Calculated properties

HSE06 run on Rb3FeS3 (Cmce, no. 64) finished: calculated band gap = 2.80 eV
HSE06 run on Bi2S6O21 (P-1, no. 2) finished: calculated band gap = 5.95 eV
HSE06 run on BaPuS3 (Pnma, no. 62) finished: calculated band gap = 1.62 eV
r2SCAN run on RaSrF4 (I41/amd, no. 141) finished: calculated band gap = 6.77 eV